According to r2SCAN, LaScAl2O6 [Imm2] (+1.6% biaxial strain in the (001) plane) has a cell volume per atom of 10.5 Å³ per atom. According to PBEsol, Ni2Au3CuSn6 [P-31c] (at 4 GPa) has a cell volume per atom of 18.8 Å³ per atom. According to PBEsol, Sr2Ca2SiGe [Imma] (-3% biaxial strain in the (001) plane) has a cell volume per atom of 29.4 Å³ per atom. At the MACE-MPA-0 (machine-learned potential) level, Ta2VFe3 [P63/mmc] shows a cell volume per atom of 13.6 Å³ per atom. According to rev-vdW-DF2, C5N4 [R3c] (at 1 GPa) has a cell volume per atom of 13.0 Å³ per atom. According to r2SCAN, RbYBiH [R3m] has a cell volume per atom of 37.6 Å³ per atom. According to r2SCAN+rVV10, Pb2Se3 [R-3c] (-1% biaxial strain in the (0001) plane) has a cell volume per atom of 30.2 Å³ per atom. According to PET-OMAD-S (machine-learned potential), BaRuN3 [C2/m] has a cell volume per atom of 19.0 Å³ per atom. At the PET-OMat-S (machine-learned potential) level, BaCaAg2As2 [P-3m1] shows a cell volume per atom of 25.5 Å³ per atom. According to vdW-DF2, AgSnSb [P3m1] has a cell volume per atom of 30.2 Å³ per atom. At the HSE06 level, Ca4Ni4Al [C2/m] (+1.5% biaxial strain in the (010) plane) shows a cell volume per atom of 21.1 Å³ per atom. At the BEEF-vdW level, Pd5AuBi4 [Immm] (at 4 GPa) shows a cell volume per atom of 21.5 Å³ per atom.